DFT results

PBE+D3(BJ) predicts that W2Mo2S7Se (Cm) has a unit cell dimension a of 25.01 Å, a lattice parameter b of 3.167 Å and a lattice parameter c of 5.484 Å.

PBE predicts that a P-for-Ge substitution (P_Ge) in Ti4GeC3 (P-43m, no. 215) (1 in every 4 substituted) has a unit cell dimension a of 4.965 Å, a mean distance between the dopant and its 4 nearest neighbours of 2.373 Å and a relative change in volume per atom of -0.761 %.

r2SCAN+D3(BJ) gives a Sn-for-Al substitution (Sn_Al) in AlScSe3 (P3m1, no. 156) (1 in every 7 substituted) a unit cell dimension a of 3.894 Å, a lattice parameter c of 9.503 Å, a mean distance between the dopant and its 4 nearest neighbours of 2.701 Å and a relative change in volume per atom of 2.190 %.

PBE gives Sn substituting for As in B2AsSb (P-4m2) (1 in 8) a unit cell dimension a of 3.590 Å, a lattice parameter c of 5.084 Å, a mean distance between the dopant and its 4 nearest neighbours of 2.286 Å and a relative change in volume per atom of 1.552 %.